- bare TiN(100) versus amorphous Si3N4 with 4.3 NH2 and 4.3 NH per nm², initial uptake of bis(ethylcyclopentadienyl)ruthenium after the inhibitor 1,3-dimethylimidazol-2-ylidene (100 Pa; a layer with a one-molecule gap in each cell wherever it stays), precursor at 10 Pa: transition-state theory on optB88-vdW//r²SCAN+rVV10 (no better than guessing on published processes) (remark: r2SCAN+rVV10 missed its lab check on sticking probabilities; first steps on ideal surfaces, not a film's selectivity; one patch of a glass that a learned potential made; the limits are for a further step that takes 1 s or no time; the slab has a lower form; this approach missed its lab check on selectivity; uptake on Si3N4 is rough; uptake on TiN(100) is rough) lower limit of log10(uptake rate on TiN(100) / uptake rate on Si₃N₄) at 150 °C 14.2, upper limit of the common logarithm of the ratio of the uptake rate on the (100) surface of TiN to that on Si₃N₄ at 150 °C 17.1